First-principles data

Crystal  Symmetry  Case  Theory  Remark  Net spin on all the Ir atoms [electrons]  Net spin on all the O atoms [electrons]  Net spin on all the Zn atoms [electrons]
wurtzite ZnO  P6₃mc, hexagonal  substitutional Ir impurity at the Zn site, q = +2, S = 1/2, approximate Cs symmetry  DD-PBE0 on HSE06 geometries  sensitive to the k-mesh  0.64  0.33  0.03